formula	space group	functional	hole mass in the heaviest direction [mₑ]	holes' distance to the next band at their edge [eV]	electrons' least distance to the next band, among the states near their edge [eV]	holes' least distance to the next band, among the states near their edge [eV]
SrBi2Ta2O9	I4/mmm	r²SCAN	9.34	0.07	0.00	0.00